Ca3UO6 (R-3, rhombohedral) / hybrid DFT (HSE06) / calculated minimum direct energy gap 4.24 eV / calculated Eg (with SOC) 3.87 eV / mass density 4.96 g/cc / E_hull (compound itself excluded from the hull) -48 meV atom⁻¹
Li5BiO5 (C2/m, monoclinic) / hybrid DFT (HSE06) / calculated minimum direct energy gap 3.56 eV
LiP (P21/c, monoclinic) / hybrid DFT (HSE06) / calculated minimum direct energy gap 1.79 eV
gamma-Ca2SiO4 (Pnma, orthorhombic) / PBE0 / calculated minimum direct energy gap 6.81 eV / mass density 2.97 g/cc / E_hull (compound itself excluded from the hull) -35 meV atom⁻¹ [measured: density 2.97 g/cm³ (γ, 298 K)]
MgZn2Se3 (Cc, monoclinic) / hybrid DFT (HSE06) / calculated minimum direct energy gap 2.73 eV / calculated Eg (with SOC) 2.60 eV / mass density 4.48 g/cc / E_hull (compound itself excluded from the hull) 11 meV atom⁻¹
HgCd3S4 (P-43m) / hybrid DFT (HSE06) / calculated minimum direct energy gap 1.66 eV / calculated Eg (with SOC) 1.65 eV
Mg2ZnTe3 (Imm2) / hybrid DFT (HSE06) / calculated minimum direct energy gap 2.87 eV
MgHg2Se3 (Imm2, orthorhombic) / r2SCAN+rVV10 / calculated minimum direct energy gap 0.47 eV
Cd2SnSiN4 (Pmn21, orthorhombic) / hybrid DFT (HSE06) / calculated minimum direct energy gap 1.34 eV / calculated Eg (with SOC) 1.34 eV
HgZnSeS (R3m, rhombohedral) / hybrid DFT (HSE06) / calculated minimum direct energy gap 1.23 eV
wurtz-kesterite Cu2ZnSiS4 / hybrid DFT (HSE06) / calculated minimum direct energy gap 3.06 eV [measured: Cu2ZnSiS4 (wurtz-stannite, Pmn21): smallest direct gap 3.32 eV (300 K)]
WTeSe (P-3m1, trigonal) / hybrid DFT (HSE06) / calculated minimum direct energy gap 1.77 eV
Ni2AlO2(BO3) (Pbam, orthorhombic) / r2SCAN+U / calculated minimum direct energy gap 3.57 eV
Ba2ZnSi2O7 (C2/c, monoclinic) / hybrid DFT (HSE06) / calculated minimum direct energy gap 6.07 eV
Li3LaBi2 (P-3m1, trigonal) / hybrid DFT (HSE06) / calculated minimum direct energy gap 1.07 eV
Na2Mg2O3 (P21/c, monoclinic) / hybrid DFT (HSE06) / calculated minimum direct energy gap 4.23 eV